tetragonal CaCo₂Si₂ in P4/nmm, tetragonal
functional: DFT-r2SCAN
bulk modulus: 130 GPa

CaCoRuSi2 in I-4m2
functional: DFT-r2SCAN
shear modulus: 76 GPa
Young's modulus: 189 GPa

trigonal LiAsTeO₆ in P3̄1c, trigonal
functional: r2SCAN+rVV10
volume: 10.9 Å³ per atom

rhombohedral WP₈O₁₂ in R3̄m, rhombohedral
functional: DFT-r2SCAN
bulk modulus: 31 GPa

monoclinic HgNi₁₅TiSi₇O₃₂ in Cm, monoclinic
functional: r2SCAN+U
shear modulus: 91 GPa
Young's modulus: 237 GPa

orthorhombic Mg₈SbTe₆I in Pmn2₁, orthorhombic
functional: DFT-HSE06
theoretical band gap: 2.82 eV

monoclinic CuCo₂O₃(OH) in P2₁/m, monoclinic
functional: DFT-r2SCAN
magnetic moment: 0.00 μB per atom

triclinic Zn₇Ge(SH)₈Cl₈ in P1, triclinic, gap: HSE06
functional: the Bethe-Salpeter equation (on r2SCAN's bands, from HSE06's gap)
photon energy of the first bright exciton (counted from HSE06's gap): 3.32 eV

orthorhombic Ca₃MgTe₄ in Cmmm, orthorhombic, interstitial H
functional: DFT-r2SCAN
remark: may include the filling of a band
binding energy of one added H atom: -1.65 eV

trigonal LiScTe₂(0001) slab in P3m1, trigonal
functional: DFT-r2SCAN
remark: may be polar
surface energy: 0.32 J/m²

tetragonal BaSrScGaSnO₃(1 0 1) slab in P4/nmm, tetragonal
functional: DFT-r2SCAN
surface energy: 0.65 J/m²

triclinic (NH₄)₃RbSn₄Cl₁₂(1 0 0) slab in P1, triclinic
functional: DFT-r2SCAN
surface energy: 0.14 J/m²